## FeOCl-type TiNBr
r²SCAN+rVV10 results
electron mass (along a): 0.23 m_e
electron mass (along b): 0.38 m_e

## Ni3Zn2P (R-3m)
r²SCAN results
nearest neighbours (Ni–P): 2.21 Å
nearest neighbours (Zn–Zn): 2.50 Å

## SrSb6S8I4 (P-1)
r²SCAN+rVV10 results
volume: 30 Å³ per atom

## La2SbS5Br (Pnma)
r²SCAN results
mean Bader charge (La): 1.97 e
mean Bader charge (Sb): 1.22 e
mean Bader charge (S): -0.89 e
mean Bader charge (Br): -0.70 e

## MnRuAs2 (Pmn2_1)
r²SCAN results
site moments (Mn): 3.38 μB

## Tl2ThSnS4 (P2/m)
r²SCAN + spin-orbit coupling results
valence spin splitting: 0.00 meV
valence spin splitting coefficient α: 0.00 eV Å
conduction spin splitting: 0.00 meV
conduction spin splitting coefficient α: 0.00 eV Å

## Cu3(TeO3)2Br2 (C2/m)
r²SCAN+U+rVV10 results
formation energy: -0.9 eV per atom

## UB2O6 (C2/c)
r²SCAN shifted to the HSE06 gap + spin-orbit coupling results
refractive index at 589 nm (along a): 1.73
refractive index at 589 nm (along b): 1.77
refractive index at 589 nm (perpendicular to the ab plane): 1.83

## SrNiPdIn5 (Imm2)
r²SCAN results
electrons per atom (filled shells, In 5p): 2.2
band centre from the Fermi level (filled shells, In 5p): -3.11 eV

## NaBaSeF (P4/nmm)
r²SCAN+rVV10 results
electrons per atom (filled shells, Ba 5p): 6.0
band centre from the valence band top (filled shells, Ba 5p): -11.72 eV
electrons per atom (filled shells, Se 4p): 5.4
band centre from the valence band top (filled shells, Se 4p): -0.72 eV
electrons per atom (filled shells, F 2p): 5.8
band centre from the valence band top (filled shells, F 2p): -4.20 eV

## BaPbHgO2Br2 (Cm)
r²SCAN+rVV10 results
electron mass (at 14° from the normal to the ab plane): 0.60 m_e
electron mass (along b): 0.66 m_e
electron mass (at 14° from a): 2.5 m_e

## Zr4SnAsN2 (P-6m2)
r²SCAN results
shear modulus: 88.9 GPa
Young's modulus: 225 GPa
Poisson ratio: 0.27
density: 7.32 g/cm³
hydrostatic bulk modulus: 160 GPa
universal anisotropy index: 0.21

## IrZn (C2/m)
r²SCAN results
states at Fermi level with spin-orbit coupling: 0.29 per eV per atom
cohesive energy with spin-orbit coupling: 4.16 eV/atom

## Ti5Ni4In (P4/m)
r²SCAN results
mean Bader charge (Ti): 1.23 e
mean Bader charge (Ni): -1.44 e
mean Bader charge (In): -0.43 e

## VSn (I4/mmm)
r²SCAN results
bulk modulus: 88 GPa

## TlAgFeBr4 (I-4)
HSE06 results
calculated band gap: 3.4 eV